DFT results

Compound, Symmetry, Method, Result
Rb2Ag2US4, C2/m, r²SCAN+rVV10, effective density of valence states at 300 K 1.4e+20 per cm³; distance to the next valence band of its spin 0.33 eV; distance to the valence top of the other spin 0.79 eV
Cu3TaSe2S2, Cmm2, r2SCAN, mean Bader charge (Cu) 0.42 e; mean Bader charge (Ta) 1.77 e; mean Bader charge (Se) -0.68 e; mean Bader charge (S) -0.83 e
Tl3La3HfS8, R-3m, r²SCAN+rVV10, hole mass (in the ab plane) 0.92 m_e; hole mass (along c) 0.30 m_e
Zn3Mn9O16, P-4m2, r²SCAN+U shifted to the HSE06 gap, onset of direct absorption at 1 per μm 2.92 eV; computed onset above band gap 0.15 eV; onset of direct absorption at 10 per μm 3.53 eV; direct absorption at 589 nm 0.00 per μm; efficiency of an ideal solar cell 0.5 μm thick by direct absorption 5.7 %